| Formula | Space group | System | Method | Remark | Result |
|---|---|---|---|---|---|
| bond-breaking step that turns adsorbed Ti(NH)Br$_{3}$ into adsorbed Ti(NH)Br$_{2}$ plus bromine adatom on N/Ti-terminated TiN(100) | - | - | r2SCAN+rVV10//rev-vdW-DF2 | this method puts whole depositions too far uphill | reaction energy E$_{rxn}$, non-interacting separate adsorbates 0.49 eV |
| Langmuir–Hinshelwood reaction between Al(CH$_{3}$CH(CH$_{2}$)CH$_{3}$)2* and NiCl$_{2}$* yielding Al(CH$_{3}$CH(CH$_{2}$)CH$_{3}$)2Cl* and NiCl* on the Al/Ni-terminated NiAl(110) slab | - | - | harmonic transition-state theory on RPBE//rev-vdW-DF2 | the saddle has no imaginary mode on a rigid slab | log₁₀(k$_{1}$/s⁻¹), forward step, per site with θ = 1 for each adsorbed reactant, T = 200 °C 5.9; log₁₀(k$_{1}$/s⁻¹), forward step, per site with θ = 1 for each adsorbed reactant, T = 300 °C 7.1; log₁₀(k$_{1}$/s⁻¹), forward step, per site with θ = 1 for each adsorbed reactant, T = 400 °C 7.8; log10(k$_{rev}$/s⁻¹) at 300 °C, per site at unit coverages 8.5 |
| gaseous Ru(PF3)3 | - | name: tris(trifluorophosphine)ruthenium | r2SCAN-D4//ωB97X-D3(BJ) | a ground state's spin is unsure | ΔE$_{elec}$(triplet − singlet) 0.02 eV |
| gas-phase dissociative ionization e⁻ + Rh(EtCp) → Rh⁺ + EtCp + 2 e⁻ | - | - | B2GP-PLYP-D3(BJ)//ωB97X-D3(BJ) | not checked against measurements; an atom's spin-orbit lowering may be too small | reaction threshold energy from thermochemistry at 0 K 10.58 eV |
| one Au atom on free-standing monolayer 1H-WSe2 with a vacancy of one W and three of its Se neighbours (cut from the upper face) | - | - | RPBE on r2SCAN+rVV10 geometries | not checked against measurements; leaving the opening costs more | penetration barrier from above, relative to the landing site 0.22 eV; E$_{a}$ for penetration of the sheet from below, from the landing site 0.10 eV; barrier to cross the sheet from its most stable binding site 0.37 eV |
| Pca2₁ HfO$_{2}$ with Al on 6.25% and Nb on 6.25% of the cation sites | - | no applied stress, one quasirandom Hf$_{28}$Al$_{2}$Nb$_{2}$O$_{64}$ supercell, single-domain homogeneous reversal, Pbcm-mediated, O crossing from one side of the cation planes to the other | HSE06 on r2SCAN+rVV10 geometries | - | computed bandgap energy (at the transition state) 4.7 eV |
| first transition state (TS1) for aqueous Si-O scission in the SiO$_{2}$ model cluster Si(OH)$_{3}$-OSi(OH)$_{3}$ by H$_{3}$PO$_{4}$ in the presence of H$_{3}$O⁺ | - | 3 further explicit waters, etchant at 1 mol/L, its parts already together, associative path; at this point: Si-O forms and H transfer | B3LYP-D4/C-PCM | - | Si–O distance to the leaving group 1.636 angstrom; imaginary frequency magnitude 165 cm^-1; internuclear distance of the nascent Si–O bond 2.244 angstrom; entering group–reaction centre–leaving group angle 84 deg |
| β-Si$_{3}$N$_{4}$ | P6$_{3}$/m, No. 176 | substitutional zinc on the silicon site, spin-polarized, total moment 1 μB at charge state +1 and 2 μB at charge state 0 | r2SCAN | the spin is unsure; one charge would lose its carrier to a band; this method missed its lab check | trap level E$_{t}$ − E$_{v}$ (+/0) -0.79 eV; trap depth E$_{c}$ − E$_{t}$ (+/0) 5.78 eV |
| vacancy-compensated Ti-doped Zn$_{0.67}$Mg$_{0.33}$O in the layered hexagonal phase, kept flat, with 2.08% Ti and 2.08% vacancies per cation site | - | fully relaxed Zn$_{30}$Mg$_{16}$TiO$_{48}$ supercell, one special quasi-random structure | HSE06 on r2SCAN+rVV10 geometries | not checked against measurements | ΔE vs. wurtzite (B4) 42.1 meV per formula unit |
| TaSi2 | P6222 | randomly placed interstitial O atoms, 5.8 per 100 lattice sites | PBEsol | the interstitials may not be on their most stable site | density of states at the Fermi level 0.33 states/(eV atom) |
| second intermediate in the aqueous cleavage of the B-N bond of B(OH)2-NHSiH3 (a cluster model of SiBN) by acid hydrolysis with H3O⁺ | - | 3 further explicit waters, etchant at 1 mol/L, associative path; at this point: adduct | ωB97M-V/SMD//B3LYP-D4 | - | WBI(B–N_leaving) 0.60; q$_{IAO}$(central B) 0.87 e; leaving-nitrogen IAO charge -0.84 e |
| Ge-substituted Pca2₁ Hf$_{0.5}$Zr$_{0.5}$O$_{2}$, 6.25% of cation sites | - | film orientation (111), biaxial strain -2%, one Hf$_{15}$Zr$_{15}$Ge$_{2}$O$_{64}$ SQS, switching path: uniform, via Pbcm, oxygen through the cation planes | r2SCAN+rVV10 | this method missed its lab check; real films switch at far lower fields | forward intrinsic coercive field (maximum-slope estimate from the switching path) 16.7 MV/cm; E$_{c}$ (intrinsic, max. path slope, backward) 15.3 MV/cm |
| CsCl-type SrCd | - | - | r2SCAN + Boltzmann transport with electron-phonon scattering | this method missed its lab check on Hall coefficients for a constant mean free path | ordinary R$_{H}$ at 295 K (low-field limit, negative if electron-like) 0.696 ×10⁻¹⁰ m³/C; phonon-limited Hall mobility μ$_{H}$ at 295 K 3.6 cm²/Vs |
| unsupported (101) nanosheet comprising 8 cationic layers of orthorhombic Pca21-HfO$_{2}$ | - | polar direction [001], N substituting for lattice O (positive face) and adsorbed H⁺ (negative face), each at 1 per 36 Å² cell | r2SCAN+rVV10 | not checked against measurements | interlayer separation Δz between cation planes 1 and 2 (plane 1 at the positive polar surface) 1.686 angstrom; interlayer separation Δz between cation planes 2 and 3 (plane 1 at the positive polar surface) 1.812 angstrom; interlayer separation Δz between cation planes 3 and 4 (plane 1 at the positive polar surface) 1.836 angstrom; interlayer separation Δz between cation planes 4 and 5 (plane 1 at the positive polar surface) 1.821 angstrom; interlayer separation Δz between cation planes 5 and 6 (plane 1 at the positive polar surface) 1.785 angstrom; interlayer separation Δz between cation planes 6 and 7 (plane 1 at the positive polar surface) 1.912 angstrom |
| gaseous IrCp(CO)(SMe2)⁺ | - | doublet, cation of: carbonyl(cyclopentadienyl)(dimethyl sulfide)iridium | ωB97X-D3(BJ) | - | length of the shortest bond between central Ir and ligand C 1.898 angstrom; longest Ir(center)–C(ligand) distance 2.247 angstrom; Ir–S distance 2.316 angstrom; angle between the Ir–C bond and the Ir–Cp centroid vector 131 deg; ∠C–Ir–S 95 deg; ∠(Cp_cent–Ir–S) 134 deg |
| cobalt at the coincidence interface joining Cu(111) to bcc Ta(110) | - | one impurity atom per 0.78 nm², near-coincidence match of 14:10 surface cells, in-plane rotation 10.2°, misfit accommodated by straining the tantalum 3.1% and -2.7% | r2SCAN | this method missed its lab check; an idealized interface, with no sites tried inside the Ta; the conductor would break within itself first | Δ(2γ_int) per solute atom in the Rice-Wang model, solute on the Ta fracture surface (negative = embrittling) 0.01 eV; solute-induced change in work of separation, with the solute on the Ta side after fracture 0.00 J/m² |
| 2L-PtS$_{2}$ (antiparallel, AbC AcB → AbC BaC sliding) | - | P = 2 GPa along the layer normal, ABC notation starting at the bottom, uppercase for anion sites | optB86b-vdW | not checked against measurements | in-plane lattice constant held at the single-layer value 3.544 angstrom; Δ(V$_{vac}$,top − V$_{vac}$,bottom) -271.2 mV; switchable out-of-plane polarization P_2D (half the absolute change in dipole per area) 1.201 pC/m; C$_{11}$ (2D, monolayer) 86.7 N/m; C$_{12}$ (2D, monolayer) 24.2 N/m |
| gas-phase reaction NbH5 → NbH4 + H | - | - | CCSD(T)//PBE0-D3(BJ) | not checked against measurements | bond dissociation enthalpy, ΔH_298 237.5 kJ/mol |
| melt-quenched amorphous InGaZnO$_{4}$ (quench rate 270 K/ps) | - | H atom (neighbours Ga at 1.71 Å (which has 3 O), Zn at 1.76 Å (3 O); nearest O at 2.60 and 2.73 Å) at an O vacancy holding one H (charge 0; as H on metal; the missing O was bonded to 1 In, 1 Ga and 2 Zn; nearest metals Ga at 1.8 Å, Zn at 2.1 Å, In at 2.4 Å, Zn at 2.6 Å and Ga at 2.6 Å) | r2SCAN | not checked against measurements; a learned potential made the glass; this form is never the stable one in HSE06 | A$_{iso}$(¹H) 26.6 MHz; smallest-magnitude principal value of the ¹H hyperfine tensor 24.3 MHz; ¹H hyperfine interaction along the principal axis of second-strongest coupling 25.0 MHz; largest-magnitude principal value of the ¹H hyperfine tensor 30.4 MHz |
| polar orthorhombic ZrO$_{2}$ (space group Pca2_1) with 6.25% of the cations replaced by Y and 3.12% of the anions replaced by F | - | no applied stress, random alloy modelled by one Zr$_{30}$Y$_{2}$O$_{62}$F$_{2}$ SQS, single-domain, axis convention: 1 the longest axis, 3 parallel to P on the fluorite-referenced branch | r2SCAN+rVV10 | not checked against measurements | stiffness matrix element C11 363 GPa; stiffness matrix element C22 376 GPa; stiffness matrix element C33 366 GPa; stiffness matrix element C23 125 GPa; stiffness matrix element C13 108 GPa; stiffness matrix element C12 143 GPa |
| PFO* → PO* + F* on Rh(111) | - | - | harmonic transition-state theory on r2SCAN+rVV10//rev-vdW-DF2 | the same calculation in rev-vdW-DF2 missed its lab check on barriers; the slab's lower magnetic state isn't used | log10 of the rate constant of the forward reaction in s⁻¹ at 200 °C 3.2; log10 of the rate constant of the forward reaction in s⁻¹ at 300 °C 5.0; log10 of the rate constant of the forward reaction in s⁻¹ at 400 °C 6.2; log10(k$_{rev}$/s⁻¹) at 300 °C, per site at unit coverages 6.9 |
| clean c-TaN(100) with a distorted structure | - | surface Ta atom (bonded to 5 N, and to O of the adsorbate; 0.1 Å below the adsorbate-free surface's top heavy atom; Ta-N 1.96 to 2.35 Å, Ta-adsorbate O 1.94 Å) beside reacted O3 (split into 3 × O (on Ta)), at a coverage of 0.65/nm² | RPBE ΔSCF on r2SCAN+rVV10 geometries | its lab check passed, but had no case like this; the thin slab distorts; the surface is metastable, as it has a lower form; the slab is probably too thin, so it may be 0.4 eV off; its calibration, in a metal, may not carry over; other products may be lower | E$_{B}$(Ta 4f7/2) (E$_{F}$ = 0, calibrated to one experimental line) 24.31 eV |
| SiH$_{2}$OH on Si-terminated Mo$_{3}$Si(110) | - | - | rev-vdW-DF2 | this method missed its lab check | E$_{form}$ (ref. H$_{2}$O(g), SiH$_{4}$(g), H$_{2}$(g)) -1.92 eV |
| IrO(chd) adsorbed on Ir(211) | - | chd: 1,3-cyclohexadiene | RPBE//rev-vdW-DF2 | the same calculation in rev-vdW-DF2 missed its lab check | formation energy ΔE$_{f}$ with respect to solid iridium and gaseous CH$_{4}$, H$_{2}$O and H$_{2}$ 7.03 eV |